Simulation summary

Formula; Case; Functional; Remark; Result
amorphous InGaZnO_x (In/Ga/Zn molar ratio 3/2/1); "O atom (bonded to 2 In and 1 Ga; to 2 In, 1 Ga and 1 Zn without the defect; 3.62 Å from the defect) at an O vacancy holding one H (charge +1; as H on metal; the missing O was bonded to 1 In, 1 Ga and 1 Zn; nearest metals Ga at 1.7 Å, In at 2.0 Å, Zn at 3.2 Å, Ga at 3.2 Å and In at 3.7 Å)"; HSE06 on r2SCAN geometries; "such values missed their lab check; a learned potential made the glass; includes a lasting rearrangement of the glass"; electric quadrupole coupling constant C_Q of the O-17 nucleus 5.72 MHz
In_Hf point defect close to the interface of amorphous HfO₂ on amorphous In₃GaZn₂O₈; layer: amorphous HfO₂, distance from interface 2: 1.2 Å, bonded atoms: 6 O; HSE; "one site in one model; a metastable level; this method missed its lab check"; "thermodynamic charge-state transition energy (0/-1) measured from the valence band top of amorphous In₃GaZn₂O₈ 0.99 eV; (0/-1) charge transition level below the CBM of amorphous In₃GaZn₂O₈ 1.27 eV; thermodynamic charge-state transition energy (0/-1) measured from the valence band top of amorphous HfO₂ 0.94 eV; (0/-1) charge transition level below the CBM of amorphous HfO₂ 4.61 eV"